Within rev-vdW-DF2//r2SCAN+rVV10, the reaction O-H* + MoCl5 → O-MoCl4* + HCl at a full inhibitor layer of (dimethylamino)trimethylsilane (bound by SiMe3(NMe2) + H* → SiC3H9* + C2H7N; 3.1 per nm²), less one molecule per cell, on OH-covered m-HfO2(-111) (terminal hydroxyls: 2.3 nm⁻², bridging hydroxyls: 2.3 nm⁻²) (1.31 nm² cell) (remark: not checked against measurements; the reference layer relaxed to a lower form) is found to have a reaction energy (from the separated reactants to the separated products) of 0.01 eV.
Within rev-vdW-DF2//r2SCAN+rVV10, the reaction [C6H5S]* + Ru(tmm)(CO)3 → [C6H5S]Ru(tmm)(CO)2* + CO (Ru(tmm)(CO)3 = tricarbonyl(trimethylenemethane)ruthenium) at a full inhibitor layer of benzenethiol (bound by PhSH → C6H5S* + ½ H2; 1.9 per nm²) on bare Ru(0001) (1.57 nm² cell) (remark: not checked against measurements) is found to have a reaction energy (from the separated reactants to the adsorbed products) of -1.08 eV and a reaction energy (from the separated reactants to the separated products) of 0.53 eV.
Within rev-vdW-DF2//r2SCAN+rVV10, the reaction [C2H5S]* + Mo(CO)6 → [C2H5S]Mo(CO)5* + CO at a full inhibitor layer of diethyl sulfide (bound by Et2S → C2H5S* + C2H5*; 2.6 per nm²) on clean (110) facet of Mo (1.54 nm² cell) (remark: not checked against measurements) is found to have a reaction energy (from the separated reactants to the adsorbed products) of 0.34 eV and a reaction energy (from the separated reactants to the separated products) of 1.12 eV.
Within rev-vdW-DF2//r2SCAN+rVV10, the reaction [C6H5N]H* + Ta(NtBu)(NMe2)3 → [C6H5N]Ta(NtBu)(NMe2)2* + HNMe2 (Ta(NtBu)(NMe2)3 = (tert-butylimido)tris(dimethylamido)tantalum) at a full inhibitor layer of aniline (bound by aniline → C6H6N* + ½ H2; 2.7 per nm²), less one molecule per cell, on clean (110) facet of W (1.48 nm² cell) (remark: not checked against measurements) is found to have a reaction energy (from the separated reactants to the adsorbed products) of -0.98 eV and a reaction energy (from the separated reactants to the separated products) of -0.74 eV.